DFT results

Within TM, AcAgOS (P4/nmm) is found to have an average volume per atom of 19.4 Å³/atom.